{"compound": "rhombohedral FeCuSeTe", "space_group": "R3m, rhombohedral", "method": "GGA-PBEsol", "energy of formation [eV/atom]": 0.02}
{"compound": "trigonal Mo₃Nb₃C₂N₄", "space_group": "P3̄m1, trigonal", "method": "r²SCAN", "energy of formation [eV/atom]": -0.49}
{"compound": "trigonal ZnCuO₂", "space_group": "P3m1, trigonal", "method": "GGA-PBEsol", "energy of formation [eV/atom]": -0.92}
{"compound": "trigonal AlGa₂As₃", "space_group": "P3m1, trigonal", "method": "GGA-PBE", "remark": "doubtful: it includes the strain energy of another functional's geometry", "energy of formation [eV/atom]": -0.38}
{"compound": "NbW3S2Se6", "space_group": "Pm", "method": "rev-vdW-DF2", "remark": "doubtful: it includes the strain energy of another functional's geometry", "energy of formation [eV/atom]": -0.71}
{"compound": "trigonal Si₅NbC₃N₃", "space_group": "P3m1, trigonal", "method": "r²SCAN", "remark": "doubtful: it includes the strain energy of another functional's geometry", "energy of formation [eV/atom]": -0.05}
{"compound": "tetragonal Ga₂YLaO₆", "space_group": "I4̄2m, tetragonal", "method": "LDA", "remark": "doubtful: it includes the strain energy of another functional's geometry", "energy of formation [eV/atom]": -3.00}
{"compound": "HfWAlC", "space_group": "P-6m2", "method": "GGA-PBEsol", "energy of formation [eV/atom]": -0.42}
{"compound": "orthorhombic SnGeSeTe", "space_group": "Pmn2₁, orthorhombic", "method": "r²SCAN", "remark": "doubtful: it includes the strain energy of another functional's geometry", "energy of formation [eV/atom]": -0.22}
{"compound": "orthorhombic TaSi₂C₂Sn", "space_group": "Imm2, orthorhombic", "method": "optB88-vdW", "remark": "doubtful: it includes the strain energy of another functional's geometry", "energy of formation [eV/atom]": 0.29}
{"compound": "LaY3Ni4Si4", "space_group": "P4mm", "method": "GGA-PBE", "energy of formation [eV/atom]": -0.77}
{"compound": "B1 yttrium monoselenide", "method": "GGA-PBE", "energy of formation [eV/atom]": -1.78}
{"compound": "orthorhombic Al₂In₃As₅", "space_group": "Imm2, orthorhombic", "method": "MACE-MPA-0 (machine-learned potential)", "energy of formation [eV/atom]": -0.33}
{"compound": "In2AlAsSb2", "space_group": "I-4m2", "method": "PET-MAD-S 1.6 (machine-learned potential)", "energy of formation [eV/atom]": -0.28}
{"compound": "cubic Sb₂Os₂O₇", "space_group": "Fd3̄m, cubic", "method": "AM05", "remark": "doubtful: it includes the strain energy of another functional's geometry", "energy of formation [eV/atom]": -0.97}
{"compound": "tetragonal W₄N₃", "space_group": "I4/mmm, tetragonal", "method": "GGA-PBEsol", "energy of formation [eV/atom]": -0.10}